{"formula": "orthorhombic Al5RhMoNb", "sg": "Pmm2", "xc": "DFT-PBEsol", "formation energy from the elements [eV/atom]": -0.40}
{"formula": "orthorhombic GaAl2Ag3Sc3Li3", "sg": "Imm2", "case": "+1% biaxial strain in the (001) plane", "xc": "DFT-r2SCAN", "cell length a [Å]": 4.600, "b-axis lattice constant [Å]": 13.80, "c-axis lattice parameter [Å]": 6.376, "theoretical density [g/cm³]": 4.946, "mean nearest-neighbour (NN) spacing [Å]": 2.778, "shortest Ga–X distance (X in the first shell) [Å]": 2.773}
{"formula": "trigonal ordered Zr0.5Ti0.5SnC2", "sg": "P3m1", "xc": "DFT-r2SCAN", "effective mass of electrons [m_0]": 0.52}
{"formula": "triclinic PbAgF6", "sg": "P-1", "xc": "DFT-r2SCAN", "remark": "doubtful: it relaxed to a cell whose proportions differ from the given one's by over 8%", "V/N [Å3/atom]": 15.5}
{"formula": "chalcopyrite InAgSe2", "xc": "MS-PBEl", "formation energy from the elements [eV/atom]": -0.38, "lab value": "formation enthalpy = -241.8 kJ/mol"}
{"formula": "tetragonal NbSn2Te2", "sg": "I4/mmm", "xc": "rVV10", "softest optical mode frequency at q = 0 (negative if unstable) [cm^-1]": 56.11}
{"formula": "orthorhombic AgSbS3", "sg": "Cmcm", "xc": "DFT-PBEsol", "bulk modulus [GPa]": 62}
{"formula": "Mo2RuRh3Si2", "sg": "I4mm", "case": "-2.4% uniaxial strain along [110], other dimensions held", "xc": "DFT (LDA)", "mean density of states in a window of roughly ±0.2 eV centred on E_F [states/eV per atom]": 0.449}